CaZnAsCl in R-3m, 2D sheet, 2-layer slab by DFT (LDA) → conduction-band effective mass 0.10 m_0
CrAl3 in I4/mmm, W-for-Cr substitution (WCr), 1 of 8 replaced by DFT-HSE06 → electronic density of states near the Fermi level (within about 0.4 eV) 0.216 states/eV per atom, spin polarization near E_F -8.52 %, cell spin magnetic moment 1.388 Bohr magnetons, largest single-site spin moment (m_max) 3.564 Bohr magnetons
A15 triniobium aluminide, Ti-for-Nb substitution (TiNb), 1 of 24 replaced by DFT-PBEsol → ΔE_sub -0.12 eV
Cs2Hg3Sn2S8 in P-1 by HISS+SOC → computed E_g 3.24 eV
BaVSn2F8(010) in P-1, 11.0 Å thin film by DFT-PBEsol → computed E_g 0.34 eV
WReS4 in Pmmn, 2D sheet, 3-layer slab by vdW-DF3-opt2 → cleavage energy 0.44 J/m2
Sn4Sb3Te in Cmmm, neutral Sn vacancy (next to 5 Sb and 1 Te), 32-atom cell, from the pure elements by PET-MAD-S 1.6 (machine-learned potential) → defect formation enthalpy ΔH_f 1.01 eV
AgCdAlTe3 in Cm by DFT-HSE06 → computed minimum direct energy gap 1.297 eV
LaScNi2Sn2(10-10) in P-3m1, 15.3 Å thin film by MS0 (remark: doubtful: it includes the strain energy of another functional's geometry) → specific surface energy 1.71 J/m2
BaPbFeNbO6 in F-43m by SCAN0 → net magnetization 0.50 μB/atom
V3Ru4Ni in I4/mmm, (100) surface, 4.2 Å film by DFT-HSE06 → computed E_g 0.00 eV
AuCu2In in I-4m2 by SG4 → electronic density of states near the Fermi level (within about 0.4 eV) 0.294 states/eV per atom